Calculated properties

At the rev-vdW-DF2 with spin-orbit coupling level, single-layer WS₂ stacked on polar single-layer CuInP₂S₆ (2×2 on 1×1 unit cells, polar layer strained to match, value with its dipole toward WS₂ minus value with it pointing away) (remark: not checked against measurements) shows a change in valence band offset (WS₂ VBM minus polar-layer VBM) of -0.366 eV and a change in the atom-averaged electrostatic potential difference V(WS₂) − V(polar layer) of 0.395 V.

According to optB88-vdW//rev-vdW-DF2, the reaction Ir(EtCp)(cod)(g) + 67/4 O2(g) → Ir(s) + 15 CO2(g) + 7 H2(g) + 7/2 H2O(g) (cod: 1,5-cyclooctadiene) (remark: this method missed its lab check, putting depositions too far uphill) has an electronic reaction energy ΔEr of -67.19 eV, a ΔrG at 200 °C, pi = 1 bar for every gas of -72.58 eV, a ΔrG at 300 °C, pi = 1 bar for every gas of -73.52 eV and a ΔrG at 400 °C, pi = 1 bar for every gas of -74.49 eV.

At the RPBE//r²SCAN+rVV10 level, initially bare TiN(111), ending in Ti, after replacing 3.2 N per nm² by 3 Cl each (cell area 0.93 nm²) (remark: its electronic state is in doubt; r2SCAN+rVV10's magnetism here may be an artefact) shows an E_vac − EF of 3.96 eV and a work function shift with respect to the unmodified surface of -0.39 eV.

According to transition-state theory on rev-vdW-DF2//r²SCAN+rVV10 (no better than guessing on published processes), the initial uptake of (2,4-dimethylpentadienyl)(ethylcyclopentadienyl)ruthenium after the inhibitor acetic acid (100 Pa; a full layer wherever it stays) on pair of bare Ru(0001) and, as its reference, amorphous SiO₂ with 4.1 OH/nm² (precursor gas at 10 Pa) (remark: this method missed its lab check on sticking probabilities; first steps on ideal surfaces, not a film's selectivity; one patch of a glass that a learned potential made; the slab has a lower form; this approach missed its lab check on selectivity; uptake on Ru(0001) is rough; uptake on SiO2 is rough) has a log10 uptake rate on Ru(0001) minus log10 uptake rate on SiO₂ at 150 °C of -26.3.

According to PBE0-D3(BJ)//ωB97X-D3(BJ), the gas-phase dissociative electron attachment e⁻ + SnH3Br → SnH2Br⁻ + H (remark: not checked against measurements) has a thermochemical reaction threshold ΔE(0 K) of 0.46 eV.

According to r2SCAN meta-GGA, an O vacancy holding two H in amorphous In-Ga oxide (In:Ga = 3:1) (mean over sites) (remark: a learned potential made the glass; not checked against measurements) has a reaction energy per H atom for vacancy filling by H₂ gas (negative if favourable), vacancy charge 0 empty and 0 filled, EF at the conduction band minimum of 0.18 eV and a reaction energy per H atom for vacancy filling by H₂ gas (negative if favourable), vacancy charge +2 empty and 0 filled, EF at the conduction band minimum of 0.70 eV.

At the harmonic transition-state theory on optB88-vdW//rev-vdW-DF2 level, the reaction cyclo[CH(SiH)CHCHCHCH]* → cyclo[CH(Si)CHCHCHCH]* + H* on Si-terminated CoSi2(111) (remark: the same calculation in rev-vdW-DF2 missed its lab check on barriers) shows a log10 k_fwd (s⁻¹) at 200 °C of 3.3, a log10 k_fwd (s⁻¹) at 300 °C of 4.9, a log10 k_fwd (s⁻¹) at 400 °C of 6.1 and a log10 of the backward rate constant in site⁻¹ s⁻¹ at 300 °C and unit coverages of 4.8.

At the r²SCAN + a Boltzmann size-effect model level, gamma-TiCu (J ⟂ [010] within the (101) surface plane, single crystal, Fuchs-Sondheimer-type diffuse surfaces with p = 0) (remark: not checked against measurements; its bulk resistivity comes from a calculation that missed its lab check) shows a 295 K resistivity of a square nanowire, 5 nm × 5 nm cross-section of 54.1 uOhm cm, a 295 K resistivity of a square nanowire, 10 nm × 10 nm cross-section of 38.5 uOhm cm and a 295 K resistivity of a square nanowire, 20 nm × 20 nm cross-section of 30.8 uOhm cm.

According to r²SCAN+rVV10, the ligand transfer F* + Al(C2H5)3 → C2H5* + AlF(C2H5)2, which hands C2H5 to a top Hf atom (originally bonded to 5 F and 1 O) on amorphous HfO2 with 6.7 F per nm² (1.19 nm² cell) (remark: one patch of a glass that a learned potential made; the surface is metastable, as it has a lower form) has a d(C–Hf) of the new bond in the product of 2.19 Å.

At the r2SCAN meta-GGA level, an H atom (of a hydroxyl; nearest O at 0.989 and 1.73 Å; its O has Ga at 1.88 Å (which has 4 O), Zn at 1.99 Å (4 O)) at interstitial H (charge +1; as a hydroxyl; nearest metals Ga at 2.4 Å, Zn at 2.4 Å, Zn at 2.4 Å, Zn at 2.7 Å and Zn at 2.9 Å) in a-GaZnO (Ga:Zn = 1:2) (remark: such values missed their lab check, which had only other elements; a learned potential made the glass; includes a lasting rearrangement of the glass) shows an electric quadrupole coupling constant C_Q of the ²H nucleus of 0.218 MHz and an asymmetry parameter of the nuclear quadrupole interaction of 0.10.

At the HISS + one-dimensional multiphonon theory with HSE06 coupling level, Ni on Si's site in 3C-SiC (F-43m) (net spin 0 μB at charge +2 and 1 μB at charge +1) (remark: such values missed their lab check badly, and real capture can be far faster) shows a direct MPE hole capture cross section at 300 K (initial charge +1) of 9.3e-18 cm².

At the r²SCAN molecular dynamics level, one impact of a neutral 6.8 eV Xe atom on uncovered Pt(111) substrate (angle to normal: 45°, impact parameters: 0.94 Å and 1.90 Å (two top-layer Pt atoms), slab temperature: 0 K, depth origin: topmost host atom, positive downward) (remark: one trajectory, not a mean) shows a projectile depth after 108.8 fs of -2.00 Å, a projectile depth after 134.4 fs of -1.87 Å, a projectile depth after 189 fs of -2.30 Å, a projectile depth after 241.5 fs of -3.01 Å, a projectile depth after 293.5 fs of -3.75 Å and a projectile depth after 345.8 fs of -4.47 Å.

According to HSE06 (relaxed in HSE06), H at an interstitial site in a-Ga₂O₃ (S4 (180-atom structural model)) (remark: a learned potential made the glass; not checked against measurements; the RPA puts such levels lower in energy) has a (+1/-1) transition level below the conduction band minimum (most stable site for each charge state, hydride only for charge -1) of 0.09 eV and a (+1/-1) charge transition level below the conduction band minimum, between the most stable site of each charge state of 0.10 eV.

According to LAK on r²SCAN geometries, an O atom (bonded to 3 In and 1 Zn; 2.83 Å from the defect) at an O vacancy holding one H (charge +1; as H on metal; the missing O was bonded to 2 In, 1 Ga and 1 Zn; nearest metals In at 2.0 Å, In at 2.2 Å, Zn at 2.5 Å, Ga at 2.8 Å and Zn at 3.6 Å) in amorphous phase of In-Ga-Zn-O with 5:1:3 cation stoichiometry (remark: such values missed their lab check; a learned potential made the glass; the structure isn't a minimum in HSE06) has a ¹⁷O C_Q of 1.85 MHz.

At the B3LYP-D4/C-PCM with no outer waters level, [Ni(C₃H₂O₄)₂(H₂O)₂]2- in aqueous media (octahedral, triplet, ligand bound by 4 carboxyl O; ligand, in any protonation state: malonate) shows a shortest Ni–O bond distance to the ligand's carboxyl O of 2.040 Å, a maximum Ni–O(carboxyl) bond distance of 2.045 Å, a shortest Ni–O(water) distance of 2.160 Å and a maximum Ni–O(water) bond length of 2.166 Å.

At the ωB97M-V/SMD//B3LYP-D4 level, the aqueous cleavage of the Hf-N bond of Hf(NH2)3-NHHf(NH2)3 (a cluster model of a nitrogen-rich nitride of Hf) by H3PO4 (3 further explicit waters, etchant at 1 mol/L, a path on which the metal first binds the new group) (remark: this method missed its lab check; another path, with a much lower barrier, may be taken instead; the metal has fewer neighbors than in many solids, so may react far more easily than its film; the metal may hold too few waters; ωB97M-V's barriers on metals are below measured ones; forms with a further bridge, which can be much lower, were left out) shows an effective activation Gibbs energy at 25 °C (maximum rise above the lowest preceding minimum, reactants included) of 76.7 kJ mol⁻¹ and a log10 of the pseudo-first-order Eyring rate constant per bond in s⁻¹ at 25 °C and 1 mol/L etchant of -0.7.

According to ωB97M-V//r²SCAN+rVV10, SiH3(NiPr2) adsorbed on dried amorphous SiO2, with strained, exposed Si and 1.4 free OH per nm² (coverage 0.69 per nm², reacted: split into SiC6H16N (on O) and H (on Si), 1 Si-H bond opened) (remark: the same calculation in r2SCAN+rVV10 missed its lab check; one small patch, and a learned potential made the glass; the surface is metastable, as it has a lower form; other products may be lower) has a reactive adsorption energy E_ads vs. gas-phase adsorbate (more negative = stronger binding) of -3.39 eV.

According to rev-vdW-DF2//r²SCAN+rVV10, the reaction Ru(EtCp)2 → C14H17Ru* + H* (by C-H scission; Ru(EtCp)2 = bis(ethylcyclopentadienyl)ruthenium) at a full inhibitor layer of hexafluoroacetylacetone (enol) (bound by Hhfac → C5HO2F6* + ½ H2; 2.5 per nm²), less one molecule per cell, on bare Ru(0001) (1.57 nm² cell) (remark: not checked against measurements) has an ETS − E(separated reactants) of -0.93 eV, an activation energy from the adsorbed state of 0.04 eV, a ΔETS = ETS(with inhibitor) − ETS(without inhibitor), best site on each surface of 0.91 eV and a ΔE_rxn (separated reactants → adsorbed products) of -1.30 eV.

According to LAK on r²SCAN geometries, an O atom (bonded to 2 In and 1 Zn at 2.05 to 2.14 Å) in amorphous InGaZnO4 (cooled at 270 K/ps) (defect-free, quenched sample 4) (remark: such values missed their lab check; a learned potential made the glass) has a ¹⁷O C_Q of 4.20 MHz.

At the r2SCAN meta-GGA level, the vacancy (V_{Rh}) in rhodium (Rh) (Fm3̄m) (remark: this method missed its lab check on diffusion in compounds, but not in pure metals) shows a migration barrier Em of 1.90 eV and an activation energy of diffusion, formation plus migration of 3.70 eV.

According to r²SCAN + Landauer transport, the hcp Ru(0001) / L12 Al3Li(111) junction (listed from the bottom up, matched at 4:1 surface cells, strained by up to 2.3%, close-packed rows parallel) (remark: this method missed its lab check on sharp joins of pure metals; an idealized interface) has an area-specific resistance of 1.41 fΩ m², a R̄ (incident from bottom Ru) of 73.2 %, a R̄ for electrons incident from the upper Al₃Li of 52.4 % and an areal Landauer conductance of 0.4470 ×10¹⁵ S/m².

According to HISS, V_O + 2 H near the a-SiO₂/a-InGaZnO₄ interface (2.2 Å into the a-InGaZnO₄ from interface 1) (remark: one site in one model; a metastable level in HSE06; the passivant doesn't stay bonded at the defect; includes a wider rearrangement of the stack; the same calculation in HSE06 missed its lab check) has an E(+3/+2) − EV, with EV of amorphous InGaZnO₄ of 2.32 eV.

At the r²SCAN+rVV10//rev-vdW-DF2 level, the reaction Ru(OH)* → Ru* + OH* on Ru/Si-terminated CsCl-type RuSi(110) (remark: the same calculation in rev-vdW-DF2 missed its lab check; the surface itself rearranges) shows a reaction barrier measured from the adsorbed reactant of 0.63 eV.

At the CCSD(T)//ωB97X-D3(BJ) level, the gas-phase dissociative electron attachment e⁻ + AlMe2(GeH3) → AlMe(GeH3)⁻ + CH3 (remark: not checked against measurements) shows a thermochemical reaction threshold ΔE(0 K) of 1.92 eV.